Calculated properties

Task: estimate the MACE-MPA-0 (machine-learned potential) result for Ta3WCo2 (#42) (biaxially strained by -1.5% in the (001) plane).
Answer: energy relative to the unstrained structure 6.562 meV per atom and half-trace of the in-plane stress tensor (compression negative) -4.700 GPa

Q: What does HSE06 hybrid DFT give for stannite Cu2HgGeTe4 (I-42m) (on the lattice of Cu2HgSnTe4)?
A: The computed min. direct gap is 0.204 eV.

Q: What does r2SCAN meta-GGA give for ordered Zr0.5Ti0.5NbN2 (#47) (in the unit cell of ZrTiV2N4)?
A: The computed electronic band gap is 0.00 eV.

Q: What does GGA-PBEsol give for Ga4AlP3As2 (R3m) (+1.5% biaxial strain in the (10-10) plane) (remark: doubtful)?
A: The static relative permittivity is 13.5.